Computed values

Within r²SCAN ΔSCF on HSE06 geometries, an Al atom (bonded to 4 O at 1.76 to 1.80 Å; 2.5 Å from the defect's centre; 1.6 Å into the amorphous Al2O3 from the interface at the N face (000-1) of GaN) at an N vacancy (charge +1; 0.9 Å into the GaN from the interface at the N face (000-1) of GaN) in a stack of Al2O3/GaN(0001) interface (remark: atoms' shifts narrowly missed their lab check; one small model of the interface; the glass has partly ordered; the frozen core made Al's shifts 12% off in test molecules) is found to have a defect-induced shift in the Al 2p binding energy of the same atom of 0.72 eV.
One impact of a neutral 25 eV Ar atom on β-Si3N4(0001) with 6.0 NH2 and 6.0 NH per nm², after 6.0 exchanges per nm² of NH2 for Cl (incident along the normal, aimed at a point 0.1 Å from the highest Si atom, on a line that passes 1.00 Å from Cl 1.7 Å above the top and 0.10 Å from Si 0.1 Å below the top, slab at 0 K, depths below the host's highest atom, negative above it) was studied in r²SCAN molecular dynamics (remark: one trajectory, not a mean), where its potential energy gain after 1.2 fs equals -0.01 eV, its potential energy gain after 7.1 fs equals 0.09 eV, its potential energy gain after 13 fs equals 1.04 eV, its potential energy gain after 19 fs equals 5.36 eV, its potential energy gain after 24.2 fs equals 9.20 eV and its potential energy gain after 27.1 fs equals 8.18 eV.
Within r²SCAN+rVV10, the etch step (*Si)3SiH + Br(g) → (*Si)3Si• + HBr(g) (Br• taking H) on H/Si(111) at a coverage of one H on every top-layer Si atom (computational cell spanning 1.15 nm² in the surface plane) (remark: this method missed its lab check on barriers; a barrierless path may exist; semilocal DFT tends to lower or remove radicals' barriers; the saddle may be that of another motion) is found to have an activation energy Ea referenced to the path's starting point of 0.00 eV.
amorphous Ta60N15O25 (melt-quenched, atoms at rest) was studied in PBEsol + Kubo-Greenwood (remark: the same calculation in r2SCAN missed its lab check on glasses; the true value may be far higher, owing to localization; a learned potential made the glass), where its ρ_res equals 285 uOhm cm.
An O atom (bonded to 2 In and 1 Zn; 3.34 Å from the defect) at two interstitial H from a split H2 (charge 0; as one H on metal and a hydroxyl; the metals nearest to either H are Zn at 1.7 Å, Zn at 1.7 Å, Zn at 2.3 Å, Zn at 2.4 Å and Zn at 2.6 Å) in a-InZnO (In:Zn = 1:5) was studied in DFT (r2SCAN) (remark: such values missed their lab check; a learned potential made the glass; the sign means little, as η is near 1), where its nuclear quadrupole coupling constant C_Q of ¹⁷O equals -3.67 MHz and its EFG asymmetry parameter η equals 0.99.
gaseous Zr(GeH3)Cl3 (name: trichloro(germyl)zirconium) was studied in r²SCAN-D4//ωB97X-D3(BJ) (remark: not checked against measurements), where its adiabatic ionization potential with rearrangement of the cation equals 8.70 eV.
A substitutional Ge impurity at the Al site complexed with a substitutional Si impurity at the Al site in α-aluminum(III) oxide in R-3c (charge -2, C3 symmetry, local vibrational mode: the highest of 2, 2-fold degenerate) was studied in RPBE at r²SCAN's lattice (remark: its lab check passed, but had no case like this), where its harmonic vibrational wavenumber equals 969 1/cm.
RhCl3(ads) on (Al,Rh)-terminated RhAl(110) with Cl preadsorbed at 5.9 nm⁻² (1.01 nm² of surface per periodic cell) was studied in rev-vdW-DF2 (remark: an adsorbed state may be short-lived), where its net atoms-in-molecules (AIM) charge of the adsorbate equals -1.38 e, its work-function difference between the surface with and without the adsorbate equals 0.65 eV and its highest-frequency harmonic mode of the adsorbate equals 343 1/cm.